DFT results

r²SCAN run on S substituting for Al at the coincidence interface of RuAl(110) with Ta-terminated WC-type TaN(0001), one solute atom per 1.51 nm², matched at 6:10 surface cells, rotated by 24.7°, TaN strained by 1.6% and -0.5% (remark: this method missed its lab check; an idealized interface, with no sites tried inside the TaN; the host has moments that may be an artifact; may not be fully relaxed; the conductor would break within itself first) finished: Rice-Wang change in the work of separation per solute atom (negative if embrittling) (solute on the TaN fracture surface) = -1.04 eV, change in the work of separation per area (solute on the TaN fracture surface) = -0.11 J/m²
r2SCAN + Boltzmann transport with electron-phonon scattering run on SrSn (Cmcm, orthorhombic), c < a < b setting (remark: this method missed its lab check on Hall coefficients for a constant mean free path; so anisotropic that a polycrystal's value can lie far from the mean) finished: ordinary weak-field Hall coefficient at 295 K (negative if electron-like) (field along a) = -13.4 ×10⁻¹⁰ m³/C, ordinary weak-field Hall coefficient at 295 K (negative if electron-like) (field along b) = 15.9 ×10⁻¹⁰ m³/C, ordinary weak-field Hall coefficient at 295 K (negative if electron-like) (field along c) = -0.049 ×10⁻¹⁰ m³/C, ordinary weak-field Hall coefficient at 295 K (negative if electron-like) (averaged over directions) = 0.823 ×10⁻¹⁰ m³/C
scalar-relativistic r2SCAN run on pair of neutral Ir and Pb atoms in vacuum, projectile: Pb, target: Ir at rest, energy: lab frame, scattering: classical, potential: repulsive part, state: lowest found (remark: not checked against measurements) finished: nuclear stopping cross section (at 208 eV) = 625 eV Å², nuclear stopping cross section (at 623 eV) = 1250 eV Å², nuclear stopping cross section (at 2078 eV) = 2470 eV Å², nuclear stopping cross section (at 6234 eV) = 4290 eV Å²
PBE0-D3(BJ)/SMD//B3LYP-D4 run on the aqueous cleavage of the Si-N bond of Si(NH2)2-NH in the ring Si(NH2)2NH(SiH2NH)2 (a cluster model of silicon nitride) by H3PO4, 3 further explicit waters, etchant at 1 mol/L, associative path (remark: this method missed its lab check; ωB97M-V's Si-N barriers are far below those from measured etch rates) finished: Gibbs energy barrier at 25 °C (largest rise from the reactants or any minimum reached first) = 23.2 kJ/mol, log10 of the Eyring rate per bond in s⁻¹ (25 °C, 1 mol/L of etchant) = 8.7
optB88-vdW//rev-vdW-DF2 run on dissociation of adsorbed CH2CH into adsorbed CH2C and an adsorbed H atom on Ni-terminated δ-Ni2Si(100) (axes b < a < c) (remark: not checked against measurements) finished: reaction energy (each species adsorbed separately) = 0.44 eV
r2SCAN+rVV10 run on a-HfO2 (6.7 OH/nm²), reaction O-H* + MoO2Br2 → O-MoOBr2(OH)*, A = 1.19 nm² per cell (remark: one patch of a glass that a learned potential made) finished: length of the new H-O bond in the product = 0.96 Å, length of the new Mo-O bond in the product = 1.81 Å
LAK on r2SCAN geometries run on a-In–Ga–Zn–O with cation ratio In:Ga:Zn = 4:2:3, O atom (bonded to 2 Ga and 1 Zn; 3.22 Å from the defect) at interstitial H (charge -1; as a hydroxyl; nearest metals Zn at 2.5 Å, Zn at 2.5 Å, In at 2.6 Å, In at 2.9 Å and In at 3.0 Å) (remark: such values missed their lab check; a learned potential made the glass; it may ionize in a larger cell; metals trap two of the electrons, and in HSE06 such forms are almost never as stable as charge +1) finished: quadrupole coupling C_Q of ¹⁷O = 5.42 MHz
r2SCAN+rVV10 run on pristine Rh(111), Cl atom (bonded to 3 Rh of the surface; one of 4 alike) of reacted GeCl4 (split into Ge (on Rh) and 4 × Cl (on Rh)), areal coverage of 1.01 per square nanometer (remark: other products may be lower) finished: shortest bond length Cl-Rh (to the surface) = 2.41 Å, longest bond length Cl-Rh (to the surface) = 2.45 Å, height above the adsorbate-free surface's top heavy atom = 1.9 Å
transition-state theory on optB88-vdW//r2SCAN+rVV10 run on bare W(110), reaction [C5H7O2]* + Mo(PhEt)2 → [C5H7O2]Mo(PhEt)* + PhEt (Mo(PhEt)2 = bis(ethylbenzene)molybdenum) at a full inhibitor layer of acetylacetone (enol) (bound by Hacac → C5H7O2* + ½ H2; 2.7 per nm²), 1.48 nm² cell, gas at 10 Pa (remark: not checked against measurements; from a constrained structure, not a true saddle; the constraint may raise the top; with estimated vibrations) finished: log10 of the net rate per site in s⁻¹, ignoring competing reactions (150 °C) = -31.1, log10 of the net rate per site in s⁻¹, ignoring competing reactions (250 °C) = -25.7, log10 of the net rate per site in s⁻¹, ignoring competing reactions (350 °C) = -22.0
HSE06 run on diamond cubic Si (Fd-3m), N on Si's site next to interstitial C, in its lowest form at each charge finished: change in formation energy at a hydrostatic volume change of -1.5% (charge 0) = -194 meV, change in formation energy at a hydrostatic volume change of +1.5% (charge 0) = 186 meV, change in formation energy at -2% biaxial strain in the (001) plane in the most favourable orientation (charge 0) = -723 meV, change in formation energy at +2% biaxial strain in the (001) plane in the most favourable orientation (charge 0) = 112 meV, change in formation energy at -1% strain under uniaxial stress along [110] in the most favourable orientation (charge 0) = -232 meV, change in formation energy at +1% strain under uniaxial stress along [110] in the most favourable orientation (charge 0) = 12 meV
DD-RSH-CAM run on ferroelectric LiNbO3 (R3c), Y on Nb's site finished: transition level above valence band (+4/+2) = 1.99 eV, transition level below conduction band (+4/+2) = 4.31 eV, transition level above valence band (+2/-2) = 2.22 eV, transition level below conduction band (+2/-2) = 4.07 eV
a collision-limit estimate on r2SCAN-D4//PBE0-D3(BJ) run on gas-phase reaction Sc(mmp)3 → Sc(mmp)2 + mmp, mmp: 1-methoxy-2-methyl-2-propoxo (remark: not checked against measurements) finished: log10 of an upper bound on the high-pressure rate constant in s⁻¹ (200 °C) = -34.7, log10 of an upper bound on the high-pressure rate constant in s⁻¹ (300 °C) = -24.8, log10 of an upper bound on the high-pressure rate constant in s⁻¹ (400 °C) = -17.9
rev-vdW-DF2 run on reaction Mo((CH3)3CN)2(N(CH3)2)(NH)* + H* → Mo((CH3)3CN)2(NH)* + HN(CH3)2* on Mo/N-terminated β-Mo2N(001) (remark: this method missed its lab check; the program warned about an electronic state; the saddle is only one stage's, and another may be higher; DFT didn't follow the whole path) finished: activation barrier from the separately adsorbed reactants = 1.64 eV
r²SCAN run on Pd2Al3 (P-3m1, trigonal), off-center substitutional C at the Pd site finished: relaxation volume (180-site supercell) = -5.3 Å³, distance from the defect atom to the nearest Al atom = 1.93 Å, displacement of the C defect atom from the center of its site = 0.88 Å, Bader charge of the C defect atom = -3.01 e
r2SCAN-D4//ωB97X-D3(BJ) run on gaseous CNMe, name: methyl isocyanide (remark: not checked against measurements; the ion is at best metastable; a dipole-bound anion wouldn't show in this basis) finished: adiabatic electron affinity (the anion is in loosely held pieces) = -0.10 eV
HSE06-D3//r2SCAN+rVV10 run on CF4 on pristine rutile-type SnO2(110), non-dissociative adsorption, θ = 0.78 nm⁻² (remark: not checked against measurements; depends on the slab's thickness) finished: adsorption energy (negative if bound) = -0.32 eV
HSE06 on r2SCAN+rVV10 geometries run on Ca/Zr co-doped rocksalt Al0.75Sc0.25N with 2.08% Ca and 2.08% Zr on the cation sites, σ = 0, single SQS configuration, Al34Sc12ZrCaN48 (remark: the same calculation in r2SCAN+rVV10 missed its lab check) finished: energy relative to the wurtzite phase = 170.8 meV per formula unit
rev-vdW-DF2 on r2SCAN+rVV10 geometries run on single In atom on free-standing monolayer 1H-MoS2 with one S of the top layer substituted by O (remark: the same calculation in r2SCAN+rVV10 missed its lab check) finished: binding energy (at its deepest site, against the free atom, positive if bound) = 1.67 eV, energy relative to the free atom (at the transition state for passing through) = 5.33 eV, energy relative to an adatom on the pristine sheet (at its deepest site) = -0.40 eV, energy relative to an adatom on the pristine sheet (at the transition state for passing through) = 6.60 eV
B3LYP-D4/C-PCM run on intermediate in the aqueous cleavage of the Sn-N bond of Sn(OH)3-NHSn(OH)3 (a cluster model of the oxidised surface of a nitride of Sn) by HF, 3 further explicit waters, etchant at 1 mol/L, a path on which the metal first binds the new group; at this point: with the bond whole and a new group other than water on the metal finished: Sn-N distance (bond to the leaving group) = 2.230 Å, Sn-F distance (new bond) = 2.017 Å, angle between the new bond and the bond to the leaving group = 89 degrees
PBE0-D3(BJ)//ωB97X-D3(BJ) run on vapor-phase conversion of TiBr4 and BCl3 into TiBr3Cl and BBrCl2 by exchange of ligands (remark: not checked against measurements) finished: transition-state enthalpy at 298 K (relative to the separated reactants, singlet path, step 1 of 2) = 30.7 kJ/mol
HSE06 run on alpha-alumina (R-3c, rhombohedral), Rh in an interstitial position, total magnetic moment 0 μB for q = +3 and 1 μB for q = +2, metastable configuration at q = +2 (remark: such values missed their lab check) finished: emission width at 0 K (electron capture at charge +3) = 0.85 eV, emission width at 0 K (hole capture at charge +2) = 0.79 eV
B3LYP-D4/C-PCM run on the second transition state in the aqueous cleavage of the Si-B bond of SiH2(OH)-BH3⁻ (a cluster model of boron-doped silicon) by water, 3 further explicit waters, in pure water, direct path with no adduct; at this point: Si-O forms and Si-B breaks finished: Si-B distance (bond to the leaving group) = 2.598 Å, magnitude of the imaginary frequency = 96 cm-1, Si-O distance (forming bond) = 2.518 Å, angle between the forming bond and the bond to the leaving group = 152 degrees
optB88-vdW//rev-vdW-DF2 run on reaction ScBr* → Sc* + Br* on Al/Sc-terminated Al3Sc(111) precovered with 13.8 Al per nm², in-plane cell area 1.16 nm² (remark: the same calculation in rev-vdW-DF2 missed its lab check on clean surfaces' barriers) finished: activation barrier from the adsorbed reactant = 1.24 eV, reverse activation barrier from the separately adsorbed products = 0.10 eV, energy of the transition state less that on the clean surface, both relative to the gas = 0.63 eV
HSE06-D3(BJ)//r2SCAN+rVV10 run on a-SiO2 (4.1 OH/nm²), bis(ethylcyclopentadienyl)ruthenium adsorbed on a full inhibitor layer of 2,2,6,6-tetramethyl-3,5-heptanedione (enol) (bound by Hthd + OH* → C11H19O2* + H2O; 1.4 per nm²), less one molecule per cell,, A = 1.45 nm² per cell (remark: not checked against measurements; one patch of a glass that a learned potential made; the slab has a lower form) finished: molecular adsorption energy (negative if bound) = -1.08 eV